| Compound | Symmetry | System | Functional | Remark | Result |
|---|---|---|---|---|---|
| a shorted capacitor of tetragonal (P4mm) BaTiO3 (001) between VN(001) electrodes | - | 16 cation planes thick, ending in TiO2 below and BaO above, rock-salt VN strained to fit the film, abrupt single-domain model, polarized toward the top interface, planes counted from the interface that the polarization points away from | r2SCAN+rVV10 | not checked against measurements | layer-resolved density of states at E_F for cation layer 1 0.62 per eV per cation; layer-resolved density of states at E_F for cation layer 2 0.011 per eV per cation; layer-resolved density of states at E_F for cation layer 3 0.18 per eV per cation; layer-resolved density of states at E_F for cation layer 4 0.0019 per eV per cation; layer-resolved density of states at E_F for cation layer 5 0.10 per eV per cation; layer-resolved density of states at E_F for cation layer 6 0.0011 per eV per cation |
| PbSe | Fm-3m | (111) surface, 17.8 Å slab, relaxed in the 1×1 cell, cut between atomic planes 1.78 Å apart, with Se outermost on one side and Pb on the other, on the side cut with Pb outermost, for the Se atom 1.43 Å below the outermost atom | r2SCAN | may depend on the slab's thickness | vertical shift from the bulk lattice site (positive towards the vacuum) 0.71 Å; displacement parallel to the surface from the ideal bulk site 0.00 Å; partial charge from Bader analysis -0.86 e; shortest selenium-lead distance 2.897 Å |
| ZnGaInO4 | P2/m, No. 10 | Rh at the Ga position (Rh_{Ga}), Ga and Zn ordered in rows, charge -1, spin 1/2, about Cs symmetry, nucleus: Zn with 4 O at 1.95 to 1.99 Å, 3.14 Å from the atom with the most spin, mean of 2 alike | HSE06 | the isotropic part lacks core polarization | ⁶⁷Zn A-tensor principal value closest to zero -3.95 MHz; intermediate-magnitude principal value of the ⁶⁷Zn hyperfine tensor -4.73 MHz; zinc-67 hyperfine interaction along the principal axis of strongest coupling -6.36 MHz |
| monoclinic HfO2 | P21/c, No. 14 | complex formed by Ba at the Hf position and H in an interstitial position (Ba_{Hf}–H_{i}), ground-state configuration in each charge state | DD-r2SCAN | not checked against measurements | relaxation volume at charge -3, Fermi level at the top of the valence band 24.7 Å³; relaxation volume of the defect with charge -3, electron chemical potential at the CBM 21.0 Å³; sensitivity of the defect formation energy to biaxial tensile strain in the (001) plane, charge state -3, electron chemical potential at the VBM -373 meV/%; slope of defect formation energy vs. tensile strain, uniaxial stress along [100], charge -3, Fermi level at the valence band edge -222 meV/% |
| amorphous indium gallium oxide with an atomic In:Ga ratio of 1:5 | - | O atom (bonded to 1 In and 2 Ga; 3.38 Å from the defect) at interstitial H (charge -1; as H on metal; nearest metals In at 1.8 Å, Ga at 2.5 Å, Ga at 2.7 Å, Ga at 2.9 Å and Ga at 3.0 Å) | LAK on r2SCAN geometries | such values missed their lab check; a learned potential made the glass; usually not the lowest form at this charge | NQCC C_Q for ¹⁷O 4.84 MHz |
| OH-covered wurtzite ZnO(0001) with 5.6 bridging OH groups per nm² | - | reaction O-H* + In(NMe2)3 → O-In(NMe2)2* + HNMe2 (first ligand exchange), A = 1.08 nm² per surface cell | HSE06-D3(BJ)//r2SCAN+rVV10 | not checked against measurements; a more strongly bound state lies off this path; the polar slab has an unscreened field | pre-reaction adsorption energy, negative when bound -3.15 eV |
| TaB2 | P6/mmm, No. 191 | Sn in an interstitial position (Sn_{i}) | PBEsol on r2SCAN geometries | not checked against measurements; it pushes an atom of B off its site | heat of solution of Sn from bulk tin 13.51 eV |
| ordered Hf0.5Zr0.5O2 | Pc, No. 7 | complex formed by Al at the Hf position and La at the Zr position (Al_{Hf}–La_{Zr}), polar orthorhombic phase, Hf and Zr in alternate (001) planes, charge -1, spin 1/2, about C1 symmetry, nucleus: O with 1 Al at 1.87 Å, 1 O at 2.11 Å, 1 Zr at 2.14 Å and 1 La at 2.50 Å, with the most spin | PBEsol on HSE06 geometries | this charge is never the stable one | ¹⁷O isotropic hyperfine coupling constant -38.2 MHz; A_dip(¹⁷O) (A∥ = A_iso + 2A_dip) -67.1 MHz; electric quadrupole interaction constant eQV_zz/h of O-17 -6.07 MHz; spin-up minus spin-down electron count in the atom's Voronoi cell 0.432 electrons |
| amorphous Si3N4 surface carrying 4.3 × 10¹⁴ NH2/cm² and 4.3 × 10¹⁴ NH/cm² | - | band of the antisymmetric N-H stretch of hydrogen-bonded NH2 bonded to Si (one mode per cell) at the reacting site before the step N-H* + SiMe3(NMe2) → N-SiMe3* + HNMe2, in-plane cell area of 1.2 nm² | rev-vdW-DF2 | not checked against measurements; one small patch, and a learned potential made the glass | IR intensity per cell from the dynamic dipole normal to the surface 0.9 km/mol |
| otherwise clean Ge(001)-2×1 | - | reaction SH* → S* + H* (decomposition of an adsorbed fragment; the group's H moves to a surface Ge atom that is two bonds from its site, and its S atom bonds to a surface Ge atom that is bonded to its site) at the two atoms of one dimer (Ge-SH and Ge-H), 2.56 nm² cell | r2SCAN+rVV10 | - | d(H-Ge) of the new bond, product 1.54 Å; d(S-Ge) of the new bond, product 2.31 Å |
| RuAl(110) (clean surface) | - | C atom (bonded to 2 C, and to Ru of the surface) of intact adsorbed dicobalt hexacarbonyl tert-butylacetylene, adsorbate coverage of 1.00 per nm² | PBEsol ΔSCF on r2SCAN+rVV10 geometries | its lab check passed, but had no case like this; partly dissociated, with a bond stretched by over 18%; at best metastable, as a reacted form is lower | E_B(C 1s) (E_F = 0, calibrated to one experimental line) 283.95 eV |
| amorphous 1:4:1 indium-gallium-zinc oxide | - | O atom (bonded to 1 In and 2 Ga; 2.91 Å from the defect) at an O vacancy holding one H (charge +1; as H on metal; the missing O was bonded to 1 In, 2 Ga and 1 Zn; nearest metals Ga at 1.8 Å, In at 2.3 Å, Ga at 2.8 Å, Zn at 2.9 Å and Zn at 3.2 Å) | r2SCAN | not checked against measurements; a learned potential made the glass; without the cell's charged background, about 0.2 eV higher per unit of positive charge; with the core hole its sign may differ | initial-state O 1s binding energy relative to the average for oxygen in the defect-free film 0.31 eV; O 1s binding energy shift without final-state effects, relative to the same atom in the absence of the defect 0.39 eV |
| aqueous cleavage of the Hf-O bond in Hf(OH)3-OZr(OH)3 (cluster model of doped or mixed HfO2) by HF with H3O⁺ | - | route starting with metal binding of the new group, in 1 M pre-associated etchant with 3 extra explicit solvent waters | r2SCAN-D4/SMD//B3LYP-D4 | this method missed its lab check; includes the metal's uptake of water; the metal may hold too few waters; forms with a further bridge, which can be much lower, were left out | complexation free energy at 25 °C (reactant complex minus separated reactants) -141.6 kJ/mol; free energy of the second transition state (2 hydrogen transfers) with respect to the isolated reactants at 25 °C -141.4 kJ/mol |
| Si | - | complex formed by Ga at a substitutional site and Te at a substitutional site (Ga_{Si}–Te_{Si}), charge 0, spin 1/2, about C3v symmetry, nucleus: Ga with 3 Si at 2.37 Å and 1 Te at 2.72 Å, part of the defect, 4.32 Å from the atom with the most spin | HSE06 | the cell is far too small for this state; sensitive to the k-mesh; the isotropic part lacks core polarization | smallest-magnitude principal value of the ⁶⁹Ga hyperfine tensor 14.9 MHz; middle principal value of A(⁶⁹Ga) by magnitude 14.9 MHz; ⁶⁹Ga A-tensor eigenvalue of largest magnitude 25.3 MHz |
| SiH3CH3* dissociation to SiH2CH3* + H* over Si-precovered, Si-terminated Mo3Si(110) (17.7 adatoms/nm²) | - | in-plane cell area 1.35 nm² | optB88-vdW//rev-vdW-DF2 | the same calculation in rev-vdW-DF2 missed its lab check on clean surfaces' barriers; the surface itself rearranges; the layer rearranges into a lower form than its reference; the search may have missed a lower arrangement of the layer | E_a of the reverse step, with the products adsorbed apart as the reference 1.32 eV |
| aqueous-phase reaction of HF2⁻ and NH4⁺ with the silicon cluster model SiH(OH)2-SiH3 that breaks the Si–Si bond | - | 3 additional explicit water molecules, 1 M preassociated etchant, associative pathway | LC-ωPBE-D3(BJ)/SMD//B3LYP-D4 | this method missed its lab check; in ωB97M-V/SMD it lies below a neighboring minimum, so is no barrier from that side | Gibbs energy ΔG of transition state 3 (involving 3 hydrogen transfers) at 25 °C referenced to the reactants at infinite separation 54.0 kJ/mol |
| pristine (001) facet of C54-type TiSi2 | - | C atom (bonded to 3 H and N; C-N 1.43 Å) of intact adsorbed W(NtBu)2(NMe2)2, adsorbate coverage of 0.64 per nm² | r2SCAN+rVV10 | the thin slab distorts; the surface is metastable, as it has a lower form; partly dissociated, with a bond stretched by over 18%; a bond of the surface opens | shortest C–H bond length 1.10 Å; maximum C–H bond length 1.13 Å; vertical position with respect to the top non-H surface atom prior to adsorption 2.7 Å |
| CoSi2 | Fm-3m, No. 225 | La at the Si position (La_{Si}), chemical potentials bounded by the elemental phases or spontaneous vacancy formation, competing compounds not considered | optB86b-vdW on r2SCAN geometries | not checked against measurements | La impurity formation energy in the Co-rich limit, referenced to bulk La 2.26 eV; La impurity formation energy in the Si-rich limit, referenced to bulk La 2.93 eV |
| the reaction W(CH3)* → W* + CH3* on Si-terminated tetragonal WSi2(112) precovered with 4.8 CH per nm² | - | 1.24 nm² cell | harmonic transition-state theory on optB88-vdW//rev-vdW-DF2 | the same calculation in rev-vdW-DF2 missed its lab check on clean surfaces' barriers; the surface itself rearranges; only an estimate, as no saddle converged | log10(k_1/s⁻¹), forward step, T = 200 °C -2.8; log10(k_1/s⁻¹), forward step, T = 300 °C -0.3; log10(k_1/s⁻¹), forward step, T = 400 °C 1.5 |
| amorphous 5:1:6 indium-gallium-zinc oxide | - | O atom (of a hydroxyl; neighbours Ga at 1.96 Å (which has 5 O), In at 2.18 Å (6 O), Zn at 2.33 Å (5 O); H at 0.974 Å; 0.97 Å from the defect) at interstitial H (charge -1; as a hydroxyl; nearest metals Zn at 2.4 Å, Zn at 2.4 Å, Zn at 2.4 Å, Ga at 2.6 Å and In at 2.7 Å) | r2SCAN | not checked against measurements; a learned potential made the glass; it may ionize in a larger cell; metals trap two of the electrons, and in HSE06 such forms are almost never as stable as charge +1; includes a lasting rearrangement of the glass; without the cell's charged background, about 0.2 eV higher per unit of positive charge; with the core hole its sign may differ | initial-state O 1s binding energy relative to the average for oxygen in the defect-free film 1.01 eV; O 1s binding energy shift without final-state effects, relative to the same atom in the absence of the defect 1.14 eV |
| tetragonal (P42/nmc) Hf0.75Zr0.25O2 with La on 6.25% of the cation sites and compensating vacancies on 1.56% of the O sites | - | stress-free, one quasi-random Hf23Zr7La2O63 cell | r2SCAN+rVV10 | the tetragonal cell is distorted, and is tetragonal only on average | average length of bonds to O 2.143 Å |
| alpha-Al2O3 | R-3c | Cr on Al's site, charge +1, spin 1, about C1 symmetry, nucleus: Al with 6 O at 1.83 to 2.02 Å, 2.83 Å from the atom with the most spin | DD-PBE0 on HSE06 geometries | the sign means little, as η is near 1 | aluminum-27 nuclear quadrupole coupling eQV_zz/h -2.34 MHz |
| Cl-covered Ta(110) at a coverage of 9.8 Cl atoms/nm², starting from the clean surface | - | reaction 1/2 Cl2(g) → Cl(surface), surface area of 0.92 nm² per cell | r2SCAN+rVV10 | this method missed its lab check | mean energy of reaction for building up this coverage from zero -3.40 eV; interval-averaged reaction energy (coverage from 6.5/nm² to the current coverage) -2.91 eV |
| product complex for the gas-phase protonolysis reaction RuHF4 + H2 → RuH2F3 + HF | - | quartet spin state | ωB97X-V | - | Hirshfeld group charge Q of the atoms originating from the first reactant -0.21 e; summed atomic spin populations Σρ_spin of the reactant 1 fragment 2.76 |